DFT results

According to r²SCAN, sigma-5 (210)[001] symmetric tilt grain boundary in fcc Cu with Re impurity (A = 0.86 nm² per solute) (remark: not checked against measurements) has a free-surface segregation energy from a substitutional site in bulk Cu (negative if bound) (solute at its most stable site on either fracture surface) of -0.35 eV.